First-principles data

Calculations on CoRe2O8 (C2/m) with r²SCAN+rVV10 yield a mean atomic volume of 14 Å³ per atom.